First-principles data

Task: estimate the DFT (PBEsol) result for tetragonal ThCo₂Si₂ (#139).
Answer: magnetization M 0.18 μB per atom

Q: What does r2SCAN+rVV10 give for trigonal Ag₂TiNbS₄ (#143)?
A: The magnetization M is 0.00 μB per atom.